Computed values

(11-20)-oriented rhombohedral ordered Hg0.4Zn0.6Te surface (R3m), 8.8 Å thick film by DFT (LDA) (remark: doubtful: it includes the strain energy of another functional's geometry) → surface energy γ 0.3 J m⁻²
Sc5Ag4Zn (P4/mmm), (101) surface, 9.9 Å film by DFT-PBEsol → surface energy γ 1.6 J m⁻²
rhombohedral calcium indium lead bromide CaIn2PbBr6 (R3) by DFT-r2SCAN → unit-cell edge length a 8.029 Å, cell parameter along the c axis 19.85 Å
monoclinic Sb4O2S2TeSe (Cm) by DFT (LDA) (remark: doubtful: it includes the strain energy of another functional's geometry) → enthalpy of mixing ΔH_mix from the C2/m end members Sb2OSSe and Sb2OSTe 3.162 meV/atom
(110)-oriented tetragonal VW2Ge3Si3 surface (I4mm), 6.8 Å thick film by DFT-PBEsol → N(E) within ~0.2 eV of EF 0.821 states/eV per atom
PtNi4CuAl6 (P4mm), neutral Al vacancy (next to 6 Al, 2 Cu and 6 Ni), 24-atom cell, from the pure elements by MACE-MPA-0 (machine-learned potential) → defect formation enthalpy ΔHf 2.0 eV
D022 MoNi3 (I4/mmm) by DFT-HSE06 (remark: doubtful: it includes the strain energy of another functional's geometry) → E_f 0.1 eV/atom
tetragonal ordered Sr0.5Ca2.5Zn2 (P4/mmm) by DFT-r2SCAN → unit-cell edge length a 3.711 Å, cell parameter along the c axis 20.91 Å, volumetric mass density 3.168 g/cm^3, mean nearest-neighbour (NN) spacing 3.222 Å, shortest interatomic distance d_min 3.152 Å